Crystal & Symmetry & Theory & Remark & Result \\
\hline
Al$_{7}$N$_{8}$Sc & #8 & r²SCAN & signs depend on the cell's orientation & ionic contribution to the Pockels coefficient r$_{53}$ -0.31 pm/V; ionic contribution to the Pockels coefficient r$_{51}$ 0.04 pm/V \\
AlNaP$_{2}$S$_{6}$ & #43 & r²SCAN & signs depend on the cell's orientation & ionic contribution to the Pockels coefficient r$_{42}$ 0.08 pm/V \\
Al₄BaCaO₈ & Imm2 & r²SCAN & signs depend on the cell's orientation & ionic contribution to the Pockels coefficient r$_{33}$ -0.54 pm/V; ionic contribution to the Pockels coefficient r$_{23}$ -0.01 pm/V \\
Lu$_{2}$O$_{7}$Si$_{2}$ & #96 & r²SCAN & signs depend on the cell's orientation & ionic contribution to the Pockels coefficient r$_{41}$ 0.02 pm/V \\
Be$_{2}$SSe & #122 & r²SCAN & signs depend on the cell's orientation & ionic contribution to the Pockels coefficient r$_{63}$ -0.75 pm/V; ionic contribution to the Pockels coefficient r$_{41}$ -0.74 pm/V \\
AlGaO$_{3}$ & #33 & r²SCAN & signs depend on the cell's orientation & ionic contribution to the Pockels coefficient r$_{42}$ -0.07 pm/V; ionic contribution to the Pockels coefficient r$_{51}$ 0.03 pm/V \\
chalcopyrite N$_{2}$SiZn & - & r²SCAN & signs depend on the cell's orientation & ionic contribution to the Pockels coefficient r$_{63}$ 0.28 pm/V \\
AlCuSTe & #9 & r²SCAN & signs depend on the cell's orientation & ionic contribution to the Pockels coefficient r$_{23}$ -0.20 pm/V; ionic contribution to the Pockels coefficient r$_{13}$ 0.29 pm/V \\
Al$_{8}$O$_{14}$Si & #26 & r²SCAN & signs depend on the cell's orientation & ionic contribution to the Pockels coefficient r$_{33}$ 0.13 pm/V \\
AlF$_{6}$GaZn & #149 & r²SCAN & signs depend on the cell's orientation & ionic contribution to the Pockels coefficient r$_{41}$ -0.89 pm/V; ionic contribution to the Pockels coefficient r$_{22}$ -0.38 pm/V \\
Al$_{2}$AsP & #115 & r²SCAN & signs depend on the cell's orientation & ionic contribution to the Pockels coefficient r$_{13}$ 0.51 pm/V; ionic contribution to the Pockels coefficient r$_{51}$ 0.51 pm/V \\
chalcopyrite AlGaN$_{2}$ & - & r²SCAN & signs depend on the cell's orientation & ionic contribution to the Pockels coefficient r$_{63}$ 0.70 pm/V; ionic contribution to the Pockels coefficient r$_{41}$ 0.68 pm/V \\